Calculated properties

[MACE-MPA-0+D3(BJ) (machine-learned potential)] Sn₃S₂Se₄ (C2/m): ΔEf = -0.46 eV atom⁻¹